Within PET-OMat-S (machine-learned potential), CuInSn (Ima2) is found to have a Voigt–Reuss–Hill shear modulus of 20.98 GPa, a VRH Young's modulus of 56.33 GPa, a Hill-averaged Poisson ratio of 0.342, a polycrystalline P-wave velocity of 3.325 km s⁻¹, a transverse wave speed c_T in a polycrystalline solid of 1.628 km s⁻¹ and a θ_D from elastic constants of 198.1 K.

Within DFT (PBEsol), monoclinic Cs2SSe3SrZn2 (#8) is found to have a lowest optical-branch frequency at the BZ center (negative for an imaginary mode) of 43.26 cm^-1.

Within DFT (r2SCAN), orthorhombic Cl2CuLi4N (#71) is found to have a lowest optical-branch frequency at the BZ center (negative for an imaginary mode) of 103.8 cm^-1.

hcp Co (under uniaxial strain of +2% in the [1-100] direction) was studied in PET-OMat-S (machine-learned potential), where its energy difference ΔE with respect to the unstrained lattice equals 3.139 meV/atom and its uniaxial tensile stress (negative in compression) equals 4.593 GPa.

Within DFT (PBEsol), CoPt4Ni (P4/mmm) (+0.75% uniaxial strain along [100]) is found to have a net magnetization of 0.67 μB per atom.

Within DFT (r2SCAN), monoclinic CsO3RbSn2 (#5) is found to have a formation energy per atom of -1.57 eV/atom.

Within MACE-MPA-0 (machine-learned potential), tetragonal CuGe2RuSr (#119) is found to have a cell volume per atom of 19.3 Å3/atom.

Within OFR2, tetragonal AuCs5O2Se (#123) is found to have a cell volume per atom of 36.2 Å3/atom.

Within DFT (PBEsol), rhombohedral BaCsN3O6 (#146) is found to have a theoretical band gap of 2.29 eV.

BaLa2SnO6 (R3) was studied in DFT (r2SCAN), where its formation energy per atom equals -2.94 eV/atom.

CoAg3Zn4 (P4/mmm) was studied in DFT (PBEsol), where its K_0 equals 126 GPa.

Within hybrid DFT (HSE06), tetragonal ordered Cs0.5Na0.5MgSb0.25As0.75 (#107) is found to have a theoretical smallest direct gap of 1.542 eV.

orthorhombic ordered PbS0.25Se0.25Te0.5 (#25) was studied in MS-B86bl, where its directionally averaged hole effective mass (harmonic mean) equals 0.110 m₀.

Within hybrid DFT (HSE06), GaNTi2 MAX phase (using the Ti2AlN cell parameters) is found to have a N(E) within ~0.2 eV of E_F of 0.303 states/eV per atom.

orthorhombic Fe5Hf (#65) was studied in PBEsol+SOC, where its net magnetization equals 1.69 μB per atom.

LaPt3Al2 (P6/mmm) was studied in DFT (PBEsol), where its ρλ product along [001] equals 6.530 10⁻¹⁶ Ω m².